## HfTi₂N₃ (I4/mmm), neutral Hf vacancy (V_Hf), 30-atom simulation cell
DFT-PBE results
density of states N(E) averaged over approximately E_F ± 0.4 eV: 0.345 states/eV per atom

## B2 CoAl (Pm3̄m)
WC results
remark: doubtful
density of states N(E) averaged over approximately E_F ± 0.4 eV: 0.438 states/eV per atom

## MgMnN₂ (I4̄2d)
DFT-PBEsol results
remark: doubtful
density of states N(E) averaged over approximately E_F ± 0.4 eV: 0.612 states/eV per atom

## HfSeTe (P-6m2), W substituting for Hf (next to 6 Se), 1 in 8
DFT (LDA) results
density of states N(E) averaged over approximately E_F ± 0.4 eV: 0.598 states/eV per atom

## NbSn₂S₆ (P3̄m1)
DFT-PBE results
density of states N(E) averaged over approximately E_F ± 0.4 eV: 0.229 states/eV per atom

## Ta2TiNbB4 (P2/m)
DFT-PBE results
density of states N(E) averaged over approximately E_F ± 0.4 eV: 0.241 states/eV per atom

## TiHfCN (R3m), O replacing N (O_N), 25% O-doped
optB88-vdW results
density of states N(E) averaged over approximately E_F ± 0.4 eV: 0.325 states/eV per atom

## Sr₅Si₃ (I4/mcm)
LAK results
density of states N(E) averaged over approximately E_F ± 0.4 eV: 0.384 states/eV per atom

## Ti₂ZrNbSi₈ (Cm)
DFT-r2SCAN results
density of states N(E) averaged over approximately E_F ± 0.4 eV: 0.319 states/eV per atom

## TaNbW₂Se₈ (Pmm2), As replacing Se (As_Se) (site 3 of 4), 1-in-16 replacement
r2SCAN+D3(BJ) results
density of states N(E) averaged over approximately E_F ± 0.4 eV: 0.344 states/eV per atom

## Ta2NbN3 (Amm2), C substituting for N (next to 4 Nb and 2 Ta), 1 in 15
DFT-PBEsol results
remark: doubtful
density of states N(E) averaged over approximately E_F ± 0.4 eV: 0.172 states/eV per atom

## CuFe₂O₄ (Fd3̄m)
DFT-PBE results
density of states N(E) averaged over approximately E_F ± 0.4 eV: 0.779 states/eV per atom
spin polarisation near the Fermi level: -86.74 %
largest atomic spin magnetic moment: 1.274 μ_B

## PtZnGa₂Al₂ (R3m), neutral Pt antisite on the Ga site (Pt_Ga) (4-fold site), 24-atom simulation cell
PW91 results
density of states N(E) averaged over approximately E_F ± 0.4 eV: 0.357 states/eV per atom

## HfTi₃N₂ (Amm2), O replacing N (O_N) (next to 1 Hf and 5 Ti), 1-in-8 replacement
DFT-r2SCAN results
density of states N(E) averaged over approximately E_F ± 0.4 eV: 0.462 states/eV per atom

## CSi7 (Amm2), neutral Si-on-C antisite, 32-atom cell
DFT (LDA) results
density of states N(E) averaged over approximately E_F ± 0.4 eV: 0.106 states/eV per atom

## hP12-WB2 (P63/mmc), O substituting for B (site 3 of 3), 1 in 32
DFT-r2SCAN results
density of states N(E) averaged over approximately E_F ± 0.4 eV: 0.294 states/eV per atom

## CaZn₅ (P6/mmm)
DFT-PBE results
remark: doubtful
density of states N(E) averaged over approximately E_F ± 0.4 eV: 0.340 states/eV per atom

## Pd₃Ni₄Ge₄Si (Fmm2)
SCAN results
density of states N(E) averaged over approximately E_F ± 0.4 eV: 0.398 states/eV per atom

## Ca₂P (R3̄m), ε_biaxial = -1%, strain plane (0001)
TPSS results
density of states N(E) averaged over approximately E_F ± 0.4 eV: 0.489 states/eV per atom

## Ti2NbTa2C5 (C2/m), neutral Ti vacancy, 30-atom cell
DFT-PBE results
density of states N(E) averaged over approximately E_F ± 0.4 eV: 0.264 states/eV per atom

## TaNbC₂ (P6̄m2), Bi replacing Ta (Bi_Ta), 1-in-8 replacement
DFT-PBE results
density of states N(E) averaged over approximately E_F ± 0.4 eV: 0.321 states/eV per atom

## C11b WSi₂
MS2 results
density of states N(E) averaged over approximately E_F ± 0.4 eV: 0.132 states/eV per atom

## NaAlSi (P4/nmm), Zn replacing Al (Zn_Al), (001)-oriented, in-plane biaxial strain of +0.75%, 1 of 8 sites doped
DFT-PBEsol results
density of states N(E) averaged over approximately E_F ± 0.4 eV: 0.194 states/eV per atom

## Fe₂Co₂PdPtMn₂ (R3m)
DFT-PBEsol results
density of states N(E) averaged over approximately E_F ± 0.4 eV: 0.973 states/eV per atom
spin polarisation near the Fermi level: -31.32 %
largest atomic spin magnetic moment: 3.455 μ_B